First-principles data

## orthorhombic ScVNi2Sn2 in Pmn21
DFT (r2SCAN) results
E_f: -0.46 eV per atom

## monoclinic ordered Ta0.5Nb1.5Ru3 in P21/m
DFT (r2SCAN) results
E_f: -0.26 eV per atom

## tetragonal CsKSnF4 in I4mm
r2SCAN+rVV10 results
E_f: -2.75 eV per atom

## triclinic Ni7Al12 in P-1
DFT (r2SCAN) results
E_f: -0.54 eV per atom

## triclinic SrAs2Se4 in P1
r2SCAN+rVV10 results
E_f: -0.71 eV per atom

## orthorhombic La4Bi2S9 in Pnma
r2SCAN+rVV10 results
E_f: -1.84 eV per atom

## orthorhombic Ni2BiAs in Pbcm
DFT (r2SCAN) results
E_f: -0.12 eV per atom

## xanthiosite (Ni3(AsO4)2) in P21/c
r2SCAN+U results
E_f: -1.41 eV per atom
measured: Ni3(AsO4)2 (phase not stated): formation enthalpy = -1849.3 kJ/mol (298.15 K)

## rhombohedral Sr3Y3MgSe8 in R-3m
r2SCAN+rVV10 results
E_f: -2.13 eV per atom

## cubic Sr6Sn2NSe in Fm-3m
r2SCAN+rVV10 results
E_f: -1.05 eV per atom

## tetragonal MgBeH4 in I41/amd
DFT (r2SCAN) results
E_f: -0.17 eV per atom

## C6H18Cl4P2W in P21/c
r2SCAN+rVV10 results
E_f: -0.40 eV per atom